First-principles data

r2SCAN meta-GGA run on LuGaGeO5 (Pbam) finished: calculated direct band gap = 4.24 eV
r2SCAN meta-GGA run on trigonal Li3BiBr3Cl3 (No. 157) finished: calculated density = 3.52 g/cc, energy relative to competing phases = 61 meV atom⁻¹, cohesive energy = 3.01 eV/atom
r2SCAN meta-GGA run on tetragonal ThRuP (No. 109) finished: calculated density = 10.17 g/cc, energy relative to competing phases = 29 meV atom⁻¹, cohesive energy = 6.35 eV/atom, electronic DOS g(EF) = 0.64 per eV per atom
isotropic Eliashberg theory in PBEsol run on monoclinic TiNb3CuGe (No. 5) finished: Tc (isotropic Migdal–Eliashberg) = 0.4 K
r²SCAN, for the best-conducting or the mean polarisation run on cubic Ni6Ga2B (No. 225) finished: Epl of the lowest plasmon mode (best-conducting or average polarization) = 10.06 eV
r2SCAN meta-GGA run on rhombohedral TiMoC2 (No. 160) finished: volume = 10.3 Å3/atom
r2SCAN meta-GGA run on cubic VMnGe (No. 216) finished: maximum local magnetic moment = 3.12 Bohr magnetons, volume magnetization μ0M = 0.32 T, modulus of the electron spin polarization P(EF) = 1 %
r²SCANh run on tetragonal NaAlTe2 (No. 140) finished: formation enthalpy = -0.86 eV/atom